Computed values

- monoclinic ZrPtSSe3 (space group Cm, monoclinic), 2D form, 2 layers: HSE06+D3 conduction-band effective mass 0.38 m_e
- monoclinic K3Na3Cd3SnPb2S12 (space group C2, monoclinic): r²SCAN conduction-band effective mass 0.46 m_e
- monoclinic Ca2Bi2SbPO8 (space group Cm, monoclinic): mBJ (remark: doubtful) conduction-band effective mass 1.51 m_e
- monoclinic strontium carbonate (SrCO3) (space group P2_1/m, monoclinic): r²SCAN conduction-band effective mass 1.28 m_e
- Sb4S2SeTe3 (space group Cm), sheet, 1 layer: mTASK conduction-band effective mass 0.32 m_e
- monoclinic AuAlGeSe4 (space group C2, monoclinic): TM conduction-band effective mass 0.16 m_e
- monoclinic ordered TiSe0.5S2.5 (space group Pm, monoclinic): MVS conduction-band effective mass 0.80 m_e
- triclinic YAsS4 (space group P-1, triclinic): r²SCAN+D3(BJ) conduction-band effective mass 0.76 m_e
- tetragonal Cs2NbSeCl5 (space group I4mm, tetragonal): LDA conduction-band effective mass 2.18 m_e
- orthorhombic Ba3SrPBr5 (space group Imm2, orthorhombic): r²SCAN conduction-band effective mass 0.53 m_e
- rhombohedral BaMgSeSO8 (space group R3, rhombohedral): LDA conduction-band effective mass 0.70 m_e
- orthorhombic ordered SnS0.5Se1.5 (space group Pmn2_1, orthorhombic): r²SCAN+D3(BJ) (remark: doubtful) conduction-band effective mass 0.33 m_e
- O3-nickel(IV) oxide, 2D form, 4 layers: HSE06+D3 conduction-band effective mass 0.75 m_e
- cubic Sr6HfO8 (space group Fm-3m, cubic): GGA-PBEsol conduction-band effective mass 0.46 m_e
- cubic NaBa4Ta3O12 (space group Im-3m, cubic): r²SCAN conduction-band effective mass 0.83 m_e
- trigonal InGa4AlN6 (space group P3, trigonal): r²SCAN conduction-band effective mass 0.19 m_e